Calculated properties

Formula & Case & Functional & Remark & Packing density with the lower energy per molecule (3.61 vs. 4.81) [molecules/nm²] \\
\hline
hydrogen-terminated germanium (111) surface with a single hydrogen atom on every outermost germanium atom & ordered monolayer of the alkene C8H8 (Ge-H* + R-CH=CH2 → Ge-CH2CH2R*, R = phenyl) & BEEF-vdW on rev-vdW-DF2 geometries & this kind of calculation missed its lab check & 3.61 \\